{"formula": "CdZn₃Se₃Te", "sg": "P3m1, trigonal", "xc": "MN15-L", "directional harmonic mean hole mass ⟨1/mh*⟩⁻¹ [m_0]": 0.316}
{"formula": "SrPtO₃", "sg": "Cmcm, orthorhombic", "xc": "r2SCAN meta-GGA", "remark": "doubtful", "directional harmonic mean hole mass ⟨1/mh*⟩⁻¹ [m_0]": 1.915}
{"formula": "BaSr₂CaSe₄", "sg": "Cmmm, orthorhombic", "xc": "r2SCAN meta-GGA", "directional harmonic mean hole mass ⟨1/mh*⟩⁻¹ [m_0]": 0.474, "frequency of the highest optical mode at Γ in the computed cell [cm⁻¹]": 196.8, "formation energy referenced to the Cmmm phases of Ba₃CaSe₄ and Sr₃CaSe₄ [meV atom⁻¹]": -2.651}
{"formula": "Ge₃Ga₃Sb₃SeS₂", "sg": "P31m, trigonal", "xc": "HSE06+D3(BJ)", "directional harmonic mean hole mass ⟨1/mh*⟩⁻¹ [m_0]": 0.246, "Hill-averaged shear modulus GH [GPa]": 23.61, "polycrystalline Young's modulus (Hill) [GPa]": 58.27, "frequency of the highest optical mode at Γ in the computed cell [cm⁻¹]": 312.6, "formation energy referenced to the P3m1 phases of GeGaSbSe and GeGaSbS [meV atom⁻¹]": -1.322, "Hill-averaged Poisson ratio": 0.234}
{"formula": "Au2InGaTe4", "sg": "I-42m", "xc": "HISS", "remark": "doubtful: the gap is so narrow that the bands may be inverted", "directional harmonic mean hole mass ⟨1/mh*⟩⁻¹ [m_0]": 0.068}
{"formula": "Ba₂SrCdS₄", "sg": "P2/m, monoclinic", "xc": "r2SCAN meta-GGA", "directional harmonic mean hole mass ⟨1/mh*⟩⁻¹ [m_0]": 0.649}
{"formula": "In5AlP4As2", "sg": "P3m1", "xc": "DFT-LDA", "remark": "doubtful: the gap is so narrow that the bands may be inverted", "directional harmonic mean hole mass ⟨1/mh*⟩⁻¹ [m_0]": 0.087}
{"formula": "Mg₂CdZnSe₄", "sg": "P4̄m2, tetragonal", "xc": "r2SCAN+D4", "directional harmonic mean hole mass ⟨1/mh*⟩⁻¹ [m_0]": 0.438}
{"formula": "Be₂HgSSe₂", "sg": "Cmc2₁, orthorhombic", "xc": "GGA-PBEsol", "directional harmonic mean hole mass ⟨1/mh*⟩⁻¹ [m_0]": 0.412, "Hill-averaged shear modulus GH [GPa]": 37.40, "polycrystalline Young's modulus (Hill) [GPa]": 95.79, "Hill-averaged Poisson ratio": 0.281, "aggregate compressional wave velocity VP [km s⁻¹]": 4.541}
{"formula": "BaCaO₂", "sg": "P6₃/mmc, hexagonal", "xc": "DFT-LDA", "directional harmonic mean hole mass ⟨1/mh*⟩⁻¹ [m_0]": 0.776, "Hill-averaged shear modulus GH [GPa]": 58.45, "polycrystalline Young's modulus (Hill) [GPa]": 148.6, "C11 [GPa]": 179.0, "C12 [GPa]": 76.38}
{"formula": "BeAg2I4", "sg": "I-42m", "xc": "rSCAN", "directional harmonic mean hole mass ⟨1/mh*⟩⁻¹ [m_0]": 0.635}
{"formula": "Li₂HgBr₂I₂", "sg": "P1, triclinic", "xc": "r2SCAN meta-GGA", "remark": "doubtful", "directional harmonic mean hole mass ⟨1/mh*⟩⁻¹ [m_0]": 0.998}
{"formula": "Mg2SeI2", "sg": "P-3m1", "xc": "r2SCAN+D4", "directional harmonic mean hole mass ⟨1/mh*⟩⁻¹ [m_0]": 0.549}
{"formula": "Cs₂CaGeCl₆", "sg": "Fm3̄m, cubic", "xc": "r2SCAN meta-GGA", "directional harmonic mean hole mass ⟨1/mh*⟩⁻¹ [m_0]": 1.091}
{"formula": "In₂Se₅", "sg": "I4/m, tetragonal", "xc": "PBEsol+D3(BJ)", "remark": "doubtful", "directional harmonic mean hole mass ⟨1/mh*⟩⁻¹ [m_0]": 0.686}
{"formula": "LaSnSbO6", "sg": "P312", "xc": "mTASK", "remark": "doubtful", "directional harmonic mean hole mass ⟨1/mh*⟩⁻¹ [m_0]": 2.556}